First-principles data

r2SCAN-L run on Y2IrSi2 (space group C2/m), Ge substituting for Si (next to 1 Ir, 1 Si and 7 Y), 1 in 12 (remark: doubtful: it includes the strain energy of another functional's geometry) finished: ΔE_sub = -0.11 eV
DFT (PBEsol) run on Pt5InGe (space group No. 123), substitutional Cu on the Pt site (12-fold site), 1 in 20 finished: ΔE_sub = -0.06 eV